Calculated properties

formula  space group  theory  remark  E$_{f}$ [eV atom⁻¹]
MnRu2RhGa2  C2/m  HSE06  not the ground state  -0.55
TiTaIr$_{2}$  P4/mmm, tetragonal  r²SCAN  -  -0.80